Simulation summary

Zr3Nb4N7 (space group Cm), neutral N vacancy (site 7 of 7), 42-atom cell, from the pure elements | HSE06 (remark: doubtful: it includes the strain energy of another functional's geometry) | defect formation energy 2.7 eV
intermetallic Y3CuGa2Al3 (space group P31m), neutral yttrium-on-aluminum antisite defect, 27-atom supercell, referenced to the pure elements | HSE06 (remark: doubtful: it includes the strain energy of another functional's geometry) | defect formation energy 1.7 eV